Calculations on HfCl4 adsorbed on a full inhibitor layer of trimethoxy(propyl)silane (bound by Si(nPr)(OMe)3 + H* → SiC5H13O2* + CH4O; 2.8 per nm²), less one molecule per cell, on amorphous SiO2 with 4.1 OH per nm² (1.45 nm² cell) with transition-state theory on r2SCAN+rVV10 (remark: not checked against measurements; one patch of a glass that a learned potential made; the slab has a lower form; with estimated vibrations) yield an Arrhenius activation energy for molecular desorption (250 °C) of 1.28 eV, a log10 of the prefactor of molecular desorption in s⁻¹ at 250 °C of 17.6, a log10[k_des,mol (s⁻¹)] at 150 °C of 2.3, a log10[k_des,mol (s⁻¹)] at 250 °C of 5.3 and a log10[k_des,mol (s⁻¹)] at 350 °C of 7.2.
Calculations on bis(cyclopentadienyl)dihydridomolybdenum adsorbed on a full inhibitor layer of acetic acid (bound by AcOH + OH* → C2H3O2* + H2O; 5.4 per nm²) on amorphous Al2O3 film surface with an areal OH density of 7.2/nm² (1.11 nm² supercell) with transition-state theory on HSE06-D3(BJ)//r2SCAN+rVV10 (remark: not checked against measurements; one patch of a glass that a learned potential made; the reference layer relaxed to a lower form; the slab has a lower form; with estimated vibrations) yield an Arrhenius activation energy for molecular desorption (250 °C) of 0.54 eV, a log10[k_des,mol (s⁻¹)] at 150 °C of 10.6, a log10[k_des,mol (s⁻¹)] at 250 °C of 11.8 and a log10[k_des,mol (s⁻¹)] at 350 °C of 12.7.
Calculations on RuO4 adsorbed on a full inhibitor layer of acetic acid (bound by AcOH + NH2* → C2H3O2* + NH3; 4.3 per nm²) on amorphous Si3N4 with 4.3 NH2 and 4.3 NH per nm² (1.16 nm² cell) with transition-state theory on r2SCAN+rVV10 (remark: not checked against measurements; one patch of a glass that a learned potential made; the slab has a lower form; with estimated vibrations) yield an Arrhenius activation energy for molecular desorption (250 °C) of 0.55 eV, a log10 of the prefactor of molecular desorption in s⁻¹ at 250 °C of 15.4, a log10[k_des,mol (s⁻¹)] at 150 °C of 8.8, a log10[k_des,mol (s⁻¹)] at 250 °C of 10.1 and a log10[k_des,mol (s⁻¹)] at 350 °C of 10.9.
Calculations on tricarbonyl(2,3-dimethylbutadiene)ruthenium adsorbed on a full inhibitor layer of pyridine (bound by pyridine → pyridine*; 2.5 per nm²) on bare Ru(0001) (1.57 nm² cell) with transition-state theory on r2SCAN+rVV10 (remark: not checked against measurements; it binds more strongly between the inhibitors; with estimated vibrations) yield an Arrhenius activation energy for molecular desorption (250 °C) of 0.66 eV, a log10 of the prefactor of molecular desorption in s⁻¹ at 250 °C of 18.4, a log10[k_des,mol (s⁻¹)] at 150 °C of 10.6 and a log10[k_des,mol (s⁻¹)] at 250 °C of 12.1.
With transition-state theory on rev-vdW-DF2//r2SCAN+rVV10, we obtain for diethylzinc adsorbed on a full inhibitor layer of aniline (bound by aniline → C6H6N* + ½ H2; 2.6 per nm²), less one molecule per cell, on Mo(110) (clean surface) (1.54 nm² supercell) (remark: not checked against measurements; with estimated vibrations) an Arrhenius activation energy for molecular desorption (250 °C) of 1.56 eV, a log10[k_des,mol (s⁻¹)] at 150 °C of -0.8, a log10[k_des,mol (s⁻¹)] at 250 °C of 2.7 and a log10[k_des,mol (s⁻¹)] at 350 °C of 5.1.
Calculations on bis(cyclopentadienyl)ruthenium adsorbed on a full inhibitor layer of aniline (bound by aniline → C6H6N* + ½ H2; 4.5 per nm²), less one molecule per cell, on bare TiN(100) slab (1.78 nm² supercell) with transition-state theory on rev-vdW-DF2//r2SCAN+rVV10 (remark: not checked against measurements; with estimated vibrations) yield an Arrhenius activation energy for molecular desorption (250 °C) of 1.03 eV, a log10[k_des,mol (s⁻¹)] at 150 °C of 4.0, a log10[k_des,mol (s⁻¹)] at 250 °C of 6.4 and a log10[k_des,mol (s⁻¹)] at 350 °C of 8.0.
With transition-state theory on HSE06-D3(BJ)//r2SCAN+rVV10, we obtain for H2O adsorbed on a full inhibitor layer of trimethoxy(propyl)silane (bound by Si(nPr)(OMe)3 + H* → SiC5H13O2* + CH4O; 2.5 per nm²) on amorphous HfO2 film surface with an areal OH density of 6.7/nm² (1.19 nm² supercell) (remark: r2SCAN+rVV10 missed its lab check on layers' densities and losses; one patch of a glass that a learned potential made) an Arrhenius activation energy for molecular desorption (250 °C) of 0.47 eV, a log10[k_des,mol (s⁻¹)] at 150 °C of 10.5, a log10[k_des,mol (s⁻¹)] at 250 °C of 11.6, a log10[k_des,mol (s⁻¹)] at 350 °C of 12.3 and a log10[k_des,mol (s⁻¹)] at 450 °C of 12.8.
With transition-state theory on optB88-vdW//r2SCAN+rVV10, we obtain for HfCl4 adsorbed on a full inhibitor layer of butanal (bound by butanal → C4H7O* + ½ H2; 4.0 per nm²), less one molecule per cell, on bare W(110) (1.48 nm² cell) (remark: not checked against measurements; with estimated vibrations) an Arrhenius activation energy for molecular desorption (250 °C) of 2.00 eV, a log10[k_des,mol (s⁻¹)] at 150 °C of -5.6, a log10[k_des,mol (s⁻¹)] at 250 °C of -1.0 and a log10[k_des,mol (s⁻¹)] at 350 °C of 2.1.
With transition-state theory on rev-vdW-DF2//r2SCAN+rVV10, we obtain for MoCl5 adsorbed on a full inhibitor layer of ethanol (bound by EtOH + OH* → C2H5O* + H2O; 5.6 per nm²) on Cu native-oxide surrogate, Cu2O(100) with 5.6 bridging OH per square nanometer (1.43 nm² supercell) (remark: not checked against measurements; the adsorbed precursor is ionized, so this holds only at about one per cell; with estimated vibrations) an Arrhenius activation energy for molecular desorption (400 °C) of 0.70 eV, a log10[k_des,mol (s⁻¹)] at 250 °C of 9.7, a log10[k_des,mol (s⁻¹)] at 400 °C of 11.3 and a log10[k_des,mol (s⁻¹)] at 550 °C of 12.2.